At the r2SCAN level, amorphous Ge47Se30Te23 (remark: a learned potential made the glass) shows a static dielectric constant of 23.3.

According to r2SCAN, amorphous Si₀.₆₁Sr₀.₂Al₀.₁₉O₁.₇₀₅ (remark: a learned potential made the glass) has a static dielectric constant of 6.57.